B2 PdAl / r2SCAN / length of lattice vector a 3.052 Å / density ρ 7.796 g/cm^3 / mean nearest-neighbor separation 2.643 Å / average nearest-neighbor distance around Al (CN = 8) 2.643 Å; vs experimental value: a = 3.036 Å (β), density = 7.812 g/cm³ (cubic, phase stable above 1128 K, X-ray)
Cd₅Zn₃Se₂Te₆ [#160], neutral Zn vacancy (V_{Zn}) (next to 3 Se and 1 Te), 48-atom cell, from the pure elements / r²SCAN+SOC (remark: doubtful: it includes the strain energy of another functional's geometry) / E_form 2.47 eV
intermetallic Ca₃Ni₂Ga₃ [#2], neutral Ga-on-Ni antisite defect (Ga_{Ni}), 32-atom cell / r2SCAN / DOS within ~0.4 eV of E_F 0.495 states/eV per atom
Pt2Au13 [P-1], neutral Pt interstitial, 30-atom cell / r2SCAN / maximum atomic displacement in the host lattice 1.126 Å
intermetallic BaCuGa₂(110) slab [#63], 7.8 Å film / PBEsol / γ_surf 0.96 J m-2
intermetallic TaW₅ [#12] / LDA (remark: doubtful: it includes the strain energy of another functional's geometry) / E_form -0.06 eV per atom
Li₁₂TaBi₃O₁₆ (lithium tantalum bismuth oxide) [#160] / HSE06 / E_form -1.77 eV per atom
intermetallic CaMg₅Pt₆(010) slab [#65], 12.7 Å film / r2SCAN / mean nearest-neighbor separation 2.713 Å / distance between the top and bottom atomic planes of the slab 11.18 Å / shortest interatomic contact 2.650 Å